formula; space group; system; method; E_f [eV atom⁻¹]
ZrSnSe2S2; Pm; 1 + 1 superlattice; PBE+D3(BJ); -0.92